{"compound": "gaseous ZnCl(NEt2)", "system": "name: chloro(diethylamido)zinc", "method": "binary-encounter-Bethe (BEB) theory on Hartree-Fock orbitals with an ωB97M-V threshold", "remark": "not checked against measurements", "maximum total electron-impact ionization cross section [Å²]": 18.3, "peak position of the electron-impact ionization cross section [eV]": 78}
{"compound": "elemental silicon (Si)", "system": "point defect Rh_i, charge 0, spin 1/2, about C2v symmetry, nucleus: Si with 4 Si at 2.36 Å, 6.05 Å from the atom with the most spin, mean of 4 alike", "method": "r²SCAN on HSE06 geometries", "remark": "sensitive to the k-mesh; the isotropic part lacks core polarization", "²⁹Si isotropic hyperfine coupling constant [MHz]": -3.48, "²⁹Si dipolar hyperfine coupling T (A∥ = a_iso + 2T) [MHz]": -0.91}
{"compound": "gas-phase reaction Cu(hfac)(vtms) → Cu(hfac) + vtms", "system": "hfac: hexafluoroacetylacetonate, vtms: vinyltrimethylsilane, SiC5H12", "method": "a collision-limit estimate on ωB97M-V//PBE0-D3(BJ) with Lindemann falloff", "remark": "not checked against measurements", "upper bound on the rate constant as log10(k/s⁻¹), 300 °C, 100 Pa N2": 4.4}
{"compound": "gaseous GaCl3(NHMe2)", "system": "name: trichloro(dimethylamine)gallium", "method": "ωB97M-V//ωB97X-D3(BJ)", "remark": "not checked against measurements", "first vertical ionization energy [eV]": 10.91, "adiabatic ionization potential (cation consists of loosely bound fragments) [eV]": 9.38, "electron affinity E(optimized neutral) − E(optimized anion) [eV]": 0.60, "VDE of the anion [eV]": 2.42}
{"compound": "clean Ru(0001)", "system": "tetrakis(dimethylamido)zirconium adsorbed, cell footprint 1.01 nm²", "method": "transition-state theory on optB88-vdW//r²SCAN+rVV10", "remark": "not checked against measurements; crowded by its periodic images", "activation energy for molecular desorption from the Arrhenius equation at 250 °C [eV]": 3.32, "log10 of the molecular desorption rate constant in s⁻¹ at 150 °C": -15.7, "log10 of the molecular desorption rate constant in s⁻¹ at 250 °C": -8.2, "log10 of the molecular desorption rate constant in s⁻¹ at 350 °C": -3.0, "log10 of the molecular desorption rate constant in s⁻¹ at 450 °C": 0.6}
{"compound": "gas-phase reaction Y(OMe)3 + NH3 → Y(NH2)(OMe)2 + MeOH", "method": "CCSD(T)//PBE0-D3(BJ)", "remark": "not checked against measurements", "ΔH_rxn at 298 K [kJ/mol]": 78.7}
{"compound": "beta-trisilicon tetranitride", "system": "(V_N + Ti_Si) complex, charge 0, spin 1/2, on the N site with 3 Si at a mean 1.73 Å, about Cs symmetry, nucleus: N with 3 Si at 1.76 to 1.77 Å and 1 Ti at 2.75 Å, 2.75 Å from the atom with the most spin", "method": "HSE06", "¹⁴N A-tensor eigenvalue of smallest magnitude [MHz]": 18.0, "intermediate-magnitude principal value of the ¹⁴N hyperfine tensor [MHz]": 18.1, "largest-magnitude principal value of the ¹⁴N hyperfine tensor [MHz]": 24.7, "core-polarization correction to the ¹⁴N Fermi-contact hyperfine coupling [MHz]": -1.68}
{"compound": "abstraction SiH2Cl2(g) + H(g) → SiHCl2(g) + H2(g)", "method": "CCSD(T)//ωB97X-D3(BJ)", "ΔrH(298 K) [kJ/mol]": -48.5}
{"compound": "second intermediate in the aqueous cleavage of the Si-N bond of Si(NH2)3-N(SiH3)2 (a cluster model of silicon nitride) by NH2OH (by its O)", "system": "3 further explicit waters, etchant at 1 mol/L, associative path; at this point: adduct", "method": "B3LYP-D4/C-PCM", "internuclear distance of the scissile Si–N bond to the leaving group [Å]": 1.766, "d(Si–O) of the new bond [Å]": 1.689, "∠(new ligand–central atom–leaving group) [deg]": 113}
{"compound": "a-InGaZnO4 obtained at a quenching rate of 3 K ps⁻¹", "system": "O atom (bonded to 2 In and 1 Zn at 1.94 to 2.10 Å) (the higher in coupling of 2 such), pristine, quenched model 3", "method": "LAK on r²SCAN geometries", "remark": "such values missed their lab check; a learned potential made the glass", "oxygen-17 quadrupolar coupling C_Q [MHz]": 5.45}
{"compound": "single Mg adatom on a free-standing pristine 1H-NbS2 monolayer", "method": "r²SCAN+rVV10 on rev-vdW-DF2 geometries", "remark": "this method missed its lab check; noisy, as this method makes the sheet falsely magnetic", "E_ads at the most favorable site, referenced to the isolated atom, positive for binding [eV]": 3.03, "penetration transition-state energy vs. free atom [eV]": 1.37}
{"compound": "Ta", "space_group": "Im-3m", "system": "Co on Ta's site", "method": "RPBE on r²SCAN geometries", "magnetic moment on the Co atom [μB]": 0.0}
{"compound": "Ge(100)-(2×1), with one H on each dimer atom", "system": "band of the rock of CH3 bonded to C (the 2nd highest in wavenumber of 4 such; 3 modes per cell) at the reacting site after the step Ge-H* + Hf(NEtMe)4 → Ge-Hf(NEtMe)3* + HNEtMe, 1.3 nm² cell", "method": "r²SCAN+rVV10", "remark": "the product may have lower forms", "proportion of the band due to the named motion [%]": 25}
{"compound": "tetragonal HfO2 (P42/nmc) with cation sites 6.25% occupied by Al and O sites 1.56% vacant for compensation and 1.56% vacant uncompensated", "system": "zero external stress, random alloy modelled by one Hf30Al2O62 SQS", "method": "r²SCAN", "remark": "the same calculation in r2SCAN+rVV10 missed its lab check; the tetragonal cell is distorted, and is tetragonal only on average", "relative energy with respect to the ferroelectric Pca2_1 phase [meV per formula unit]": 29.7}
{"compound": "Al-terminated CsCl-type NiAl(100) under a thin melt-quenched Ta layer", "system": "26×10¹⁸ atoms/m² layer, arithmetic mean of 2 samples, lateral supercell area 131 Å²", "method": "PBEsol + Boltzmann transport", "remark": "the same calculation in r2SCAN missed its lab check on pure metals; a learned potential made the layer; so thin a layer can crystallize, which makes the result depend on the cell", "non-specularity 1 − p of electron scattering (0 if specular)": 0.754, "resistivity increase due to surface scattering times film thickness, per surface, for thick films [μΩ cm nm]": 8.64}
{"compound": "dissociation step *CH2CN → *CH2 + *CN on the (100) facet of CoSi terminated by both Co and Si", "method": "harmonic transition-state theory on r²SCAN+rVV10//rev-vdW-DF2", "remark": "the same calculation in rev-vdW-DF2 missed its lab check on barriers; the slab's lower magnetic state isn't used", "log10 of the forward rate constant in s⁻¹ at 200 °C": 4.1, "log10 of the forward rate constant in s⁻¹ at 300 °C": 5.5, "log10 of the forward rate constant in s⁻¹ at 400 °C": 6.6, "base-10 logarithm of the per-site reverse rate constant in s⁻¹ at 300 °C and unit coverages": 6.8}
{"compound": "CH3 adsorbed on the (111) facet of NiSi2 with Si as the terminating layer", "method": "optB88-vdW//rev-vdW-DF2", "remark": "the same calculation in rev-vdW-DF2 missed its lab check on binding energies", "G_ads (harmonic), 10 Pa, 200 °C [eV]": -1.43, "G_ads (harmonic), 10 Pa, 300 °C [eV]": -1.19, "G_ads (harmonic), 10 Pa, 400 °C [eV]": -0.96}
{"compound": "H-terminated 4H-SiC(0001) (one H per surface Si atom)", "system": "etch step (*C)3SiH + HF(g) → (*C)3SiF + H2(g) (HF replacing H), computational cell spanning 0.98 nm² in the surface plane", "method": "transition-state theory on HSE06-D3(BJ)//r²SCAN+rVV10 with a ωB97M-V cluster correction", "remark": "r2SCAN+rVV10 missed its lab check on barriers; on the hexagonally stacked one of this polytype's two terraces", "log₁₀ of the barrier-crossing rate (s⁻¹ per free site) from the gas phase at 25 °C and 1 Torr": -21.8, "log₁₀ of the barrier-crossing rate (s⁻¹ per free site) from the gas phase at 250 °C and 1 Torr": -11.0, "log₁₀ of the barrier-crossing rate (s⁻¹ per free site) from the gas phase at 600 °C and 1 Torr": -5.2}
{"compound": "amorphous In-Zn oxide (In:Zn = 1:1)", "system": "O atom (bonded to 2 In and 1 Zn; 3.97 Å from the defect) at an O vacancy holding one H (charge +1; as H on metal; the missing O was bonded to 1 In and 3 Zn; nearest metals Zn at 1.7 Å, In at 2.2 Å, Zn at 2.4 Å, Zn at 2.5 Å and In at 3.3 Å)", "method": "r²SCAN", "remark": "not checked against measurements; a learned potential made the glass; without the cell's charged background, about 0.2 eV higher per unit of positive charge; with the core hole its sign may differ", "initial-state ΔBE(O 1s) vs. the O mean in the defect-free film [eV]": -0.51, "O 1s binding energy shift in the initial-state approximation, relative to the same atom without the defect [eV]": 0.02}
{"compound": "isolated neutral Be–Kr diatomic system", "system": "pair potential normalized to the Coulomb repulsion of the bare nuclei, lowest electronic state obtained", "method": "scalar-relativistic r²SCAN", "remark": "not checked against measurements", "screening function χ at an internuclear separation of 0.1 Å": 0.483, "screening function χ at an internuclear separation of 0.125 Å": 0.418, "screening function χ at an internuclear separation of 0.15 Å": 0.362, "screening function χ at an internuclear separation of 0.2 Å": 0.277, "screening function χ at an internuclear separation of 0.25 Å": 0.220, "screening function χ at an internuclear separation of 0.3 Å": 0.181}
{"compound": "wurtzite ZnO", "space_group": "P63mc", "system": "interstitial Mn, in the growth that favours it most, with chemical potentials relative to the elements of -0.68 eV for Mn", "method": "r²SCAN with HSE06 band edges", "remark": "a lower state may be missing; an unsure finite-size correction; not checked against measurements", "formation energy at the VBM for charge state +4 [eV]": -2.58, "formation energy at the VBM for charge state +3 [eV]": -2.42}
{"compound": "aqueous cleavage of the Ga-N bond of [Ga(OH)3-NH2]⁻ (a cluster model of GaN in an alkali) by water", "system": "hydrolysis in pure water, 3 additional explicit water molecules", "method": "ωB97M-V/SMD//B3LYP-D4", "remark": "this method missed its lab check; the change with temperature is unreliable; the metal has fewer neighbors than in many solids, so may react far more easily than its film; the metal may hold too few waters; ωB97M-V's barriers on metals are below measured ones", "largest free energy barrier at 80 °C measured from the reactants or any preceding minimum [kJ/mol]": 4.1, "log₁₀(k_TST/s⁻¹) per bond (pure H₂O, 80 °C)": 12.3, "largest free energy barrier at 160 °C measured from the reactants or any preceding minimum [kJ/mol]": 2.9, "log₁₀(k_TST/s⁻¹) per bond (pure H₂O, 160 °C)": 12.6}
{"compound": "one Ir atom on free-standing monolayer 1H-WS2 with one W vacancy", "method": "HSE06+rVV10 on r²SCAN+rVV10 geometries", "remark": "not checked against measurements; a lower path may be missing; leaving the opening costs more", "through-plane migration barrier across the sheet from the landing site [eV]": 0.33}
{"compound": "amorphous In-Ga-Zn oxide (In:Ga:Zn = 10:1:1)", "system": "In atom (bonded to 6 O at 2.08 to 2.52 Å), defect-free, quenched sample 3", "method": "LAK on r²SCAN geometries", "remark": "such values missed their lab check, which had only other elements; a learned potential made the glass", "¹¹⁵In quadrupolar coupling constant C_Q [MHz]": -232}
{"compound": "single cobalt atom on the (110) face of niobium", "method": "transition-state theory on PBEsol with r²SCAN+rVV10's prefactor", "remark": "the same calculation in r2SCAN+rVV10 missed its lab check on barriers; functionals disagree on its spin", "surface-diffusion hop rate per path, lowest-barrier direction, 25 °C [s⁻¹]": 55000, "surface-diffusion hop rate per path, lowest-barrier direction, 100 °C [s⁻¹]": 1.8e+06, "surface-diffusion hop rate per path, lowest-barrier direction, 250 °C [s⁻¹]": 9.4e+07, "surface-diffusion hop rate per path, lowest-barrier direction, 400 °C [s⁻¹]": 8.5e+08}
{"compound": "gas-phase reaction Ru(C2H5)Cp(CO)2 → RuCp(CO)2 + C2H5", "method": "ωB97M-V//PBE0-D3(BJ)", "remark": "not checked against measurements", "ΔrH(298 K) [kJ/mol]": 218.4}
{"compound": "methylated amorphous SiO2 (a model of SiOCH), with 2.8 Si-CH3 and 1.4 OH per nm²", "system": "Si2H6 adsorbed, 1.45 nm² cell", "method": "transition-state theory on HSE06-D3(BJ)//r²SCAN+rVV10", "remark": "not checked against measurements; one patch of a glass that a learned potential made; the slab may have a lower form", "activation energy for molecular desorption from the Arrhenius equation at 250 °C [eV]": 0.46, "log10 of the molecular desorption rate constant in s⁻¹ at 150 °C": 9.7, "log10 of the molecular desorption rate constant in s⁻¹ at 250 °C": 10.8, "log10 of the molecular desorption rate constant in s⁻¹ at 350 °C": 11.5, "log10 of the molecular desorption rate constant in s⁻¹ at 450 °C": 12.0}
{"compound": "titanium(III) nitride (TiN)", "space_group": "Fm-3m, cubic", "system": "point defect Mn_Ti, Δμi ≤ 0 and vacancy E_f ≥ 0 as the only bounds on the rich limits, no limits from other compounds", "method": "RPBE on r²SCAN geometries", "remark": "not checked against measurements", "solution energy of Mn under Ti-rich conditions, relative to bulk Mn [eV]": 2.08, "solution energy of Mn under N-rich conditions, relative to bulk Mn [eV]": 0.32}
{"compound": "C2H4 adsorbed on bare monoclinic ZrO2(-111)", "system": "coverage 0.75 per nm², intact", "method": "r²SCAN+rVV10", "net Bader charge of the adsorbate [e]": 0.03, "vacuum level shift ΔE_vac due to adsorption [eV]": -0.23}
{"compound": "fluorinated α-Al2O3(0001), with 15.3 F per nm²", "system": "ligand transfer F* + Ga(CH3)3 → CH3* + GaF(CH3)2, which hands CH3 to a top Al atom (originally bonded to 3 O and 3 F), 1.37 nm² cell", "method": "rev-vdW-DF2//r²SCAN+rVV10", "remark": "not checked against measurements; other bonds change too", "overall reaction energy, separated reactants to separated products [eV]": 1.50, "energy change from the separated reactants to the products as adsorbed, desorption not included [eV]": 0.74, "E_des of the gaseous product [eV]": 0.76}
{"compound": "interstitial H near the interface of monoclinic HfO2(001) on amorphous SiO2", "system": "0.6 Å into the monoclinic HfO2 from interface 2, bonded to 1 O at charge +2, bonded to 1 Hf + 1 Si at charge -1, Fermi level at the VBM of monoclinic HfO2, against H2 molecules", "method": "HISS", "remark": "one site in one model; a lower state of another sort isn't counted; the H stays a proton, with its electrons on the stack's own atoms; not checked against measurements", "formation energy for a defect charge of 0 [eV]": 2.23}
{"compound": "gas-phase protolysis Ru(CH3)Cp(CO)2 + HI → RuCpI(CO)2 + CH4", "method": "ωB97X-D3(BJ)", "molar reaction entropy ΔrS at T = 298 K and p = 1 bar [J/(mol K)]": -6.8, "ZPE contribution to the enthalpy of reaction [kJ/mol]": 8.7}